Calculated properties

## an interstitial O2 molecule in amorphous Ga-Zn oxide (Ga:Zn = 1:5), at a site beside a void where it rests at charge 0 as a triplet O2 molecule, with O bonded to Zn at 2.49 Å, and O bonded to no metal, Fermi level at the conduction band minimum, against O2 gas
HSE results
remark: a learned potential made the glass; not checked against measurements, and a related check on crystals missed; without dispersion; one site in one model
energy required to form the defect in charge state 0: 0.50 eV
energy required to form the defect in charge state -1: -0.05 eV
energy required to form the defect in charge state -2: -0.52 eV

## compacted SiO2 glass, reaction Si-O + HF → Si-F + H-O of one molecule with one Si-O bond, one bond chosen as representative, 1.63 Å long, coordination 4 O at the attacked Si and 2 Si at the leaving O, angle at that O 148°
r2SCAN+rVV10 results
remark: this method missed its lab check on reaction energies; the glass is a bond-switching model
reaction free energy ΔG (T = 25 °C, p = 1 bar for each gas): 0.80 eV
reaction free energy ΔG (T = 400 °C, p = 1 bar for each gas): 1.37 eV
reaction free energy ΔG (T = 900 °C, p = 1 bar for each gas): 2.11 eV

## Mo3Y2Si4 (space group No. 14), r2SCAN cell and atomic positions, with b > a > c
r2SCAN + SOC + Boltzmann transport with a constant relaxation time results
remark: the same calculation in r2SCAN missed its lab check on Hall coefficients for a constant mean free path
direction-averaged ordinary low-field Hall coefficient R_H at 295 K (negative for electrons): -13.5 ×10⁻¹⁰ m³/C

## H3O⁺-assisted hydrolysis of Hf(OH)3–OHf(OH)3 (a cluster mimicking HfO2) at the Hf–O bond in water, 3 additional explicit water molecules, 1 M etchant, hydrolysis
ωB97M-V/SMD//B3LYP-D4 results
remark: this method missed its lab check; includes the metal's uptake of water; the metal may hold too few waters; forms with a further bridge, which can be much lower, were left out
ΔG_RC relative to isolated reactants (T = 25 °C): -139.5 kJ mol⁻¹
ΔG‡ (Hf–O cleavage, 25 °C, vs. separated reactants): -69.9 kJ mol⁻¹
Gibbs free energy of the product complex relative to the separated reactants at 25 °C: -89.8 kJ mol⁻¹